[rev-vdW-DF2] trigonal Ga3SbO6F2 in P-31c, No. 163: E_f = -1.89 eV atom⁻¹
[r2SCAN meta-GGA] rhombohedral Mn2Co8Ir10B (manganese cobalt iridium boride) in R3m, No. 160, (0001) facet: surface energy per unit area = 2.00 J/m2